DFT results

- M'-YTaO4 [P2/c], (010) surface, 5.5 Å film: HSE06@PBE ionization potential 8.88 eV
- SiGe5P6, free-standing 2D crystal: GGA-PBEsol computed E_g 1.55 eV
- ordered MoSSe0.25Te0.75 [P3m1, #156], Sb_Te defect (site 3 of 3), 1 in 9: LDA computed gap between the highest occupied and lowest unoccupied levels 0.000 eV
- Y2TeO6 [R-3, #148]: GGA-PBEsol formation energy per atom -2.54 eV/atom
- ZnCd5S2Se4 [R3]: GGA-PBEsol harmonic average of the effective mass of holes over crystal directions 0.211 mₑ, energy of mixing ΔE_mix (reference states: Cd3SSe2 and Zn3SSe2, both in space group R3) 1.187 meV atom⁻¹
- Li11Mg [P-6m2]: WC DOS near E_F (about ±0.4 eV) 0.448 states/eV per atom
- SnCa3H2 [Cmcm, #63]: HSE06@PBE computed direct gap E_g,dir 0.650 eV
- ordered SnS1.5Se0.5 [R-3m, #166]: LDA formation energy per atom -0.46 eV/atom